Calculated properties

| Crystal | Space group | System | Functional | Remark | Result |
|---|---|---|---|---|---|
| the gas-phase dissociation HfCpBr3⁺ → HfCpBr2⁺ + Br | - | - | ωB97M-V//ωB97X-D3(BJ) | not checked against measurements | ΔE_diss(0 K) 1.72 eV |
| orthorhombic Pt₂Ga | Pmma | crystal structure from r²SCAN, cell edges b, c, a in order of increasing length | PBEsol + Boltzmann transport with a constant relaxation time | the same calculation in r2SCAN missed its lab check on Hall coefficients for a constant mean free path | ordinary RH at 295 K (H ∥ a, low-field limit, negative if electron-like) -27.5 ×10⁻¹⁰ m³/C; low-field Hall coefficient R0 for H ∥ b at T = 295 K -30.6 ×10⁻¹⁰ m³/C; low-field ordinary RH (295 K, H ∥ c) 6.83 ×10⁻¹⁰ m³/C; ordinary RH at 295 K (low-field limit, directional average, negative if electron-like) -17.1 ×10⁻¹⁰ m³/C |
| BuPO3H2 adsorbed on TiN(111), with a full layer of NH in the places of the next N | - | 0.68 intact molecules per nm² | r²SCAN+rVV10 | an idealized termination | deformation energy of the surface 0.28 eV; molecular deformation energy on adsorption 0.12 eV; interaction energy between the distorted adsorbate and distorted surface -1.41 eV; non-local dispersion part of the adsorption energy -0.37 eV |
| gaseous SiMe3(Me-amd) | - | name: (N,N'-dimethylacetamidinato)trimethylsilane | binary-encounter-Bethe (BEB) theory on Hartree-Fock orbitals with an ωB97M-V threshold | not checked against measurements | Maxwell-averaged electron ionisation rate coefficient ⟨σv⟩ at Te = 2 eV 7e-16 m³/s; Maxwell-averaged electron ionisation rate coefficient ⟨σv⟩ at Te = 3 eV 5e-15 m³/s; Maxwell-averaged electron ionisation rate coefficient ⟨σv⟩ at Te = 5 eV 3.2e-14 m³/s; Maxwell-averaged electron ionisation rate coefficient ⟨σv⟩ at Te = 10 eV 1.7e-13 m³/s |
| bare (111) face of copper | - | tetrakis(dimethylamido)hafnium adsorbed on a full inhibitor layer of butylphosphonic acid (bound by BuPO3H2 → PC4H10O3* + ½ H2; 5.4 per nm²), 1.48 nm² surface unit cell | optB88-vdW//r²SCAN+rVV10 | not checked against measurements | molecular adsorption energy, E(surface + molecule) − E(surface) − E(molecule) -0.75 eV |
| free-standing (11-20) film of 5 cation layers cut from hexagonal (P-3m1) La2O3 | - | clean slab, indexed to a 3.9 × 3.9 × 6.1 Å bulk cell | r²SCAN on r²SCAN+rVV10 geometries | not checked against measurements | surface energy (mean of both faces) 1.13 J m-2; energy relative to the bulk hexagonal (P-3m1) phase 582.0 meV per cation; absolute value of the vacuum-level discontinuity across the film 0.00 eV |
| amorphous SiO2 with 4.1 OH per nm² | - | bis(2,4-dimethylpentadienyl)ruthenium adsorbed on a full inhibitor layer of bis(dimethylamino)dimethylsilane (bound by SiMe2(NMe2)2 + H* → SiC4H12N* + C2H7N; 2.1 per nm²), 1.45 nm² cell | transition-state theory on rev-vdW-DF2//r²SCAN+rVV10 | not checked against measurements; one patch of a glass that a learned potential made; the slab has a lower form; with estimated vibrations | Arrhenius parameter Ea of molecular desorption at 250 °C 0.71 eV; lg(k_des/s⁻¹), molecular desorption, T = 150 °C 10.5; lg(k_des/s⁻¹), molecular desorption, T = 250 °C 12.1 |
| gas-phase dissociative ionization e⁻ + HfCp2H2 → HfCp2H + H⁺ + 2 e⁻ | - | - | B2GP-PLYP-D3(BJ)//ωB97X-D3(BJ) | not checked against measurements | thermodynamic threshold (T = 0 K) 16.68 eV |
| reactant-side complex (gas-phase protolysis, NbCl₅ + H₂O₂ → Nb(OOH)Cl₄ + HCl) | - | calculated as a singlet | PBE0-D3(BJ)//ωB97X-D3(BJ) | not checked against measurements | enthalpy at 298 K with respect to the infinitely separated reactants -57.4 kJ/mol |
| alpha-Al2O3 | R-3c | Ag on Al's site, in its lowest form at each charge | DFT (r2SCAN) | not checked against measurements | double acceptor level (1−/2−) above Ev 3.11 eV; pressure derivative of the (-1/-2) level position above the valence-band maximum 20 meV/GPa; pressure coefficient of the depth of the (-1/-2) charge transition level below the conduction band edge 30 meV/GPa |
| vacuum-separated HfO₂ (112) slab containing 16 cation planes and constructed from the tetragonal structure (space group P42/nmc) | - | Miller indices referred to a 3.6 × 3.6 × 5.2 Å cell, clean surface, symmetry-constrained | r²SCAN+rVV10 | not checked against measurements; keeps its phase only while its symmetry is held | mean nearest-neighbor cation–anion distance in cation layer 7 from the surface (two-face average) 2.146 Å; mean nearest-neighbor cation–anion distance in cation layer 8 from the surface (two-face average) 2.144 Å |
| the gas-phase dissociative ionization e⁻ + SiH2F2 → SiH2F + F⁺ + 2 e⁻ | - | - | r²SCAN-D4//ωB97X-D3(BJ) | not checked against measurements | thermodynamic threshold (T = 0 K) 24.17 eV |
| SiMeCl3 adsorbed on bare Ru(0001) | - | coverage 0.99 per nm², intact | r²SCAN+rVV10 | at best metastable, as a reacted form is lower in r2SCAN+rVV10 | deformation energy of the surface 0.07 eV; molecular deformation energy on adsorption 0.03 eV; interaction energy between the distorted adsorbate and distorted surface -0.95 eV; non-local dispersion part of the adsorption energy -0.54 eV |
| GaP | - | gallium-vacancy-assisted migration of gallium-site titanium, path: the lowest for long-range travel, charge -2 | DFT (r2SCAN) | not checked against measurements | activation energy for migration under hydrostatic strain, volume change -1.5% 1.964 eV; activation energy for migration under hydrostatic strain, volume change +1.5% 1.956 eV; diffusion barrier with -2% equibiaxial strain applied in the (001) plane (most favourable orientation) 1.843 eV; diffusion barrier with +2% equibiaxial strain applied in the (001) plane (most favourable orientation) 1.836 eV; migration energy at -1% strain under uniaxial stress along [110], most favorable orientation 1.930 eV; migration energy at +1% strain under uniaxial stress along [110], most favorable orientation 1.932 eV |
| hydrogen loss from adsorbed CH₂NCH (CH₂NCH* → CH₂NC* + H*) on the Ni/Si-terminated NiSi(010) slab with bulk axes b < a < c | - | - | harmonic transition-state theory on optB88-vdW//rev-vdW-DF2 | the same calculation in rev-vdW-DF2 missed its lab check on barriers | log10 kf(200 °C) in s⁻¹ 1.2; log10 kf(300 °C) in s⁻¹ 3.3; log10 kf(400 °C) in s⁻¹ 4.9; common logarithm of the rate constant of the back reaction in s⁻¹ per site, at 300 °C and unit coverages 5.7 |
| amorphous Si₃N₄ with 4.3×10¹⁴ cm⁻² NH₂ and 4.3×10¹⁴ cm⁻² NH | - | RuO4 adsorbed on a full inhibitor layer of HCOOH (bound by HCOOH + NH2* → CHO2* + NH3; 4.3 per nm²), at a gas pressure of 10 Pa, in a 1.16 nm² simulation cell | transition-state theory on HSE06-D3(BJ)//r²SCAN+rVV10 | not checked against measurements; one patch of a glass that a learned potential made; the slab has a lower form; with estimated vibrations | log10(θ) at adsorption-desorption equilibrium for the intact molecule, 250 °C, reactions ignored -7.3 |